Computed values

amorphous Ge–Te (14.3 at.% Ge and 85.7 at.% Te) / r2SCAN+rVV10 (remark: a learned potential made the glass) / specific heat capacity in the harmonic approximation at 500 K 0.206 J g⁻¹ K⁻¹ / specific heat capacity in the harmonic approximation at 600 K 0.207 J g⁻¹ K⁻¹
amorphous Zr<sub>0.64</sub>Si<sub>0.36</sub> / r²SCAN (remark: a learned potential made the glass) / specific heat capacity in the harmonic approximation at 500 K 0.352 J g⁻¹ K⁻¹ / specific heat capacity in the harmonic approximation at 600 K 0.356 J g⁻¹ K⁻¹
amorphous Hf55Zr26Ti19 oxide / r2SCAN+rVV10 (remark: a learned potential made the glass) / specific heat capacity in the harmonic approximation at 100 K 0.137 J g⁻¹ K⁻¹ / specific heat capacity in the harmonic approximation at 150 K 0.210 J g⁻¹ K⁻¹ / specific heat capacity in the harmonic approximation at 200 K 0.269 J g⁻¹ K⁻¹ / specific heat capacity in the harmonic approximation at 250 K 0.313 J g⁻¹ K⁻¹ / specific heat capacity in the harmonic approximation at 300 K 0.345 J g⁻¹ K⁻¹ / specific heat capacity in the harmonic approximation at 400 K 0.386 J g⁻¹ K⁻¹
amorphous Fe<sub>0.73</sub>Sc<sub>0.13</sub>B<sub>0.14</sub> / r²SCAN (remark: a learned potential made the glass) / specific heat capacity in the harmonic approximation at 100 K 0.254 J g⁻¹ K⁻¹ / specific heat capacity in the harmonic approximation at 150 K 0.350 J g⁻¹ K⁻¹ / specific heat capacity in the harmonic approximation at 200 K 0.404 J g⁻¹ K⁻¹ / specific heat capacity in the harmonic approximation at 250 K 0.437 J g⁻¹ K⁻¹ / specific heat capacity in the harmonic approximation at 300 K 0.457 J g⁻¹ K⁻¹ / specific heat capacity in the harmonic approximation at 400 K 0.481 J g⁻¹ K⁻¹
amorphous Ge<sub>0.26</sub>Te<sub>0.31</sub>Se<sub>0.43</sub> / r2SCAN+rVV10 (remark: a learned potential made the glass) / specific heat capacity in the harmonic approximation at 500 K 0.265 J g⁻¹ K⁻¹ / specific heat capacity in the harmonic approximation at 600 K 0.267 J g⁻¹ K⁻¹
amorphous Ta<sub>0.69</sub>Si<sub>0.21</sub>Pb<sub>0.1</sub>O<sub>2.245</sub> / r2SCAN+rVV10 (remark: a learned potential made the glass) / specific heat capacity in the harmonic approximation at 500 K 0.372 J g⁻¹ K⁻¹ / specific heat capacity in the harmonic approximation at 600 K 0.387 J g⁻¹ K⁻¹
amorphous Hf<sub>0.63</sub>Si<sub>0.37</sub>O<sub>2</sub> / r2SCAN+rVV10 (remark: a learned potential made the glass) / specific heat capacity in the harmonic approximation at 500 K 0.411 J g⁻¹ K⁻¹ / specific heat capacity in the harmonic approximation at 600 K 0.430 J g⁻¹ K⁻¹
amorphous Zr<sub>0.39</sub>Te<sub>0.61</sub>O<sub>2</sub> / r2SCAN+rVV10 (remark: a learned potential made the glass) / specific heat capacity in the harmonic approximation at 500 K 0.462 J g⁻¹ K⁻¹ / specific heat capacity in the harmonic approximation at 600 K 0.477 J g⁻¹ K⁻¹